vdW-DF run on C4H12Cl2CoN20 [P4nc], at p = 8 GPa finished: total magnetic moment per atom = 0.03 μ_B/atom
EAM (force field) run on MoPdPt [Cmmm] finished: compression modulus = 177 GPa
DFT (r2SCAN) run on In2AlP2As [Cm] finished: E_form = -0.48 eV per atom
MACE-MPA-0 (machine-learned potential) run on Sc4Mn2Fe2Si3Ge [Pm], +3% (010) biaxial strain (remark: doubtful: it relaxed to a cell whose proportions differ from the given one's by over 8%) finished: strain energy = 6.966 meV atom⁻¹, average in-plane stress (σxx + σyy)/2 (tensile > 0) = 2.212 GPa
PET-OMAD-S (machine-learned potential) run on InAl7N2P6 [Pmm2], +1.2% uniaxial strain parallel to [010] finished: volume per atom = 18.1 Å^3/atom
TASK run on YScCu2O4 [P-3m1], -1.2% biaxial strain in the (0001) plane finished: average electron effective mass = 0.98 m0
hybrid DFT (HSE06) run on CoBi2O6 [P-31m] finished: total magnetic moment per atom = 0.33 μ_B/atom
hybrid DFT (HSE06) run on Ba4SiGe3 [Cm] finished: volume per atom = 32.7 Å^3/atom
hybrid DFT (HSE06) run on BaSrScNbO6 [R3] finished: volume per atom = 13.5 Å^3/atom
PET-MAD-S 1.6 (machine-learned potential) run on RhGe2 [Fm-3m] finished: compression modulus = 124 GPa
DFT (r2SCAN) run on Tl2Ga2Se3S [Fmm2] finished: direction-averaged hole mass mh (harmonic mean) = 0.657 m0
DFT (r2SCAN) run on BeHg4Se3S2 [Imm2], at p = 2 GPa finished: cell parameter a = 4.002 Å, b-axis lattice constant = 4.050 Å, unit-cell edge length c = 30.33 Å, theoretical density = 7.517 g cm⁻³, average nearest-neighbor distance = 2.486 Å, smallest first-neighbour distance of sulfur = 2.222 Å
GAM run on TiRu2Ni [I-4m2] finished: volume per atom = 13.5 Å^3/atom
rVV10 run on TaVS4 [C2/m] finished: theoretical density = 5.251 g cm⁻³, average nearest-neighbor distance = 2.430 Å, cell parameter a = 24.73 Å, b-axis lattice constant = 3.312 Å, unit-cell edge length c = 5.717 Å, β (conventional cell) = 103.4 degrees
HSE06+D3 run on Kr [Im-3m] (remark: doubtful) finished: direction-averaged hole mass mh (harmonic mean) = 2.843 m0
SevenNet-0 (machine-learned potential) run on Li2SnF6 [P-31m], on the lattice of Li2PbF6 finished: single-crystal elastic constant C44 = 26.85 GPa, polycrystalline Poisson's ratio ν (Hill average) = 0.241, polycrystalline P-wave velocity = 4.450 km/s, polycrystalline shear wave velocity = 2.600 km/s, θD^el = 374.4 K
DFT (LDA) run on Co4IrAl5 [P4/mmm] (remark: doubtful) finished: density of states within about 0.2 eV of the Fermi energy = 0.467 states/eV per atom, largest local magnetic moment (spin contribution) = 0.000 μB
DFT (r2SCAN) run on Sr9Cd4Bi9 [Pbam], -1% biaxial strain in the (010) plane finished: cell parameter a = 13.22 Å, b-axis lattice constant = 23.77 Å, unit-cell edge length c = 4.863 Å, theoretical density = 6.776 g cm⁻³, average nearest-neighbor distance = 3.148 Å, smallest first-neighbour distance of cadmium = 2.936 Å [experiment: unstrained Sr9Cd4Bi9 (Ca9Mn4Bi9 type, Pbam): density 6.8 g/cm³ (X-ray diffraction)]
DFT (PBEsol) run on FeSeO [P21/c], at p = 10 GPa finished: volume per atom = 11.1 Å^3/atom
DFT (LDA) run on Ni4B3 [Pnma], at p = 6 GPa finished: density of states within about 0.4 eV of the Fermi energy = 0.339 states/eV per atom
DFT (PBEsol) run on α-NaFeO2 [R-3m] (remark: not the ground state; doubtful: the run may have ended in a false, metastable or unconverged electronic or spin state) finished: E_form = -1.39 eV per atom [experiment: formation enthalpy -698 kJ/mol, or -1.81 eV/atom (trigonal, 298 K)]
TASK run on UO2H2 [R-3m] finished: average electron effective mass = 3.51 m0
r2SCAN+rVV10 run on NbNO2F6 [C2/m], at 0.5 GPa finished: calculated bandgap energy = 4.24 eV
hybrid DFT (HSE06) run on K3BiAs6Se12 [P-3], -1% uniaxial strain parallel to [1-100] finished: calculated bandgap energy = 2.18 eV
MACE-MPA-0 (machine-learned potential) run on BaIrPtO6 [P312], +1% (0001) biaxial strain finished: strain energy = 1.749 meV atom⁻¹, average in-plane stress (σxx + σyy)/2 (tensile > 0) = 1.757 GPa
SOGGA run on CsRbCu2SbP [P-3m1] finished: density of states within about 0.4 eV of the Fermi energy = 0.648 states/eV per atom
PBEsol+D3(BJ) run on Cu4Al [P213], +3% biaxial strain in the (001) plane (remark: doubtful) finished: k at 589 nm = 4.230
rev-vdW-DF2 run on Sb8Se9 [R-3m], -1% (0001) biaxial strain finished: strain energy = 1.498 meV atom⁻¹, average in-plane stress (σxx + σyy)/2 (tensile > 0) = -0.849 GPa
HSE06+D3 run on CIF3 [Cmc21], -0.75% (010) biaxial strain finished: longest C bond length in the first coordination shell = 1.335 Å, out-of-plane strain ε⊥ for the (010) orientation = -0.001 %
DFT (r2SCAN) run on Sc4HfTaCo6 [I4/mmm] finished: single-crystal elastic constant C13 = 67.34 GPa, single-crystal elastic constant C33 = 226.5 GPa, single-crystal elastic constant C44 = 70.67 GPa, largest local magnetic moment (spin contribution) = 1.224 μB, polycrystalline Poisson's ratio ν (Hill average) = 0.248, polycrystalline P-wave velocity = 5.333 km/s
M06-SX run on ZrNbSi2Sb2 [P4mm] finished: density of states within about 0.2 eV of the Fermi energy = 0.181 states/eV per atom
MACE-MPA-0 (machine-learned potential) run on Co3RuAl4 [Im-3m] finished: volume per atom = 12.2 Å^3/atom